r2SCAN+rVV10 with HSE06 band edges run on alpha-TiNI (Pmmn), N on I's site, in equilibrium with the phases into which the crystal would decompose (remark: further charges may be stable) finished: charge-state 0 formation energy (EF at the VB maximum) = 2.44 eV, charge-state -2 formation energy (EF at the VB maximum) = 3.01 eV
r2SCAN with HSE06 band edges run on Ca2O10Si2TiZr (P-1), europium-on-calcium substitution (remark: further charges may be stable) finished: ZPL position for hole capture by a center of charge 0 = 3.04 eV, E_rel (h⁺ capture at q = 0) = 0.75 eV, mean phonon energy ħω for hole capture at q = 0 = 70 meV, lower bound on the electron–phonon coupling strength (Huang–Rhys S) for hole capture at defect charge 0 = 10.8, classical barrier height Eb for nonradiative h⁺ capture at q = 0 = 1.74 eV, PL peak position for radiative hole capture by the 0 charge state = 2.29 eV
r2SCAN with HSE06 band edges run on BaMg(CO3)2 (R-3c), Al on Mg's site, in the growth that favours it most (remark: further charges may be stable) finished: defect formation enthalpy with the Fermi energy at midgap = 0.60 eV
r2SCAN+rVV10 run on BaNiO3-type barium titanium selenide, (10-11) surface plane, terminated by a half layer of Se over Ti finished: work function = 6.18 eV